Within r2SCAN+D3(BJ), BiSb$_{3}$Se$_{4}$Cl$_{4}$ [#8] is found to have a volume of 29.3 Å³/atom. Within PBEsol, a lead dopant on a platinum site in Cr3Si-type PtV$_{3}$ (1 in 8) is found to have a substitution energy of 2.78 eV. A neutral tantalum-site vacancy in a sheet of TaZr$_{2}$Se$_{6}$ (36-atom cell, from the pure elements) was studied in PBEsol, where its defect formation energy equals 4.13 eV. Within r2SCAN, the (11-20) surface of La3N2S [P-3m1] (9.5 Å film) is found to have a density of states within about 0.2 eV of the Fermi level of 0.371 states/eV per atom. Within SOGGA, a neutral niobium-site vacancy (site 2 of 2) in ordered Hf$_{0.5}$Ti$_{0.5}$NbO$_{4}$ [#6] (24-atom cell, from the pure elements) (remark: doubtful: it includes the strain energy of another functional's geometry) is found to have a defect formation energy of 4.94 eV. Within PBEsol, In$_{4}$Fe$_{3}$ [#12] is found to have a density of 8.724 g/cm³, a mean distance to the nearest neighbour of 2.615 Å, a lattice constant a of 10.46 Å, a lattice constant b of 8.356 Å, a lattice constant c of 8.406 Å and a β of the conventional cell of 103.0 °. Within r2SCAN+D3(BJ)-ATM, the (010) face of BiScSr$_{2}$O$_{6}$ [#14] (8.7 Å film) is found to have a surface energy of 1.44 J/m2. An arsenic dopant on a selenium site (site 2 of 5) in ordered Cd$_{0.875}$Zn$_{0.125}$Se$_{0.625}$Te$_{0.375}$ [#6] (1 in 10) was studied in MACE-MPA-0 (machine-learned potential), where its substitution energy equals 1.21 eV.